{"formula": "Li4CoSbO6", "sg": "C2, No. 5", "xc": "r²SCAN+U+rVV10", "bulk modulus [GPa]": 122}
{"formula": "PbLa4Te3", "sg": "I4/mmm", "xc": "r2SCAN meta-GGA", "magnetic moment per atom [μ_B/atom]": 0.0}
{"formula": "BaSr8Ca4", "sg": "I4/m, No. 87", "xc": "r2SCAN meta-GGA", "calculated energy gap [eV]": 0.0}
{"formula": "orthorhombic Al2Mo3O12", "xc": "r²SCAN+U", "volume per atom [Å^3/atom]": 15}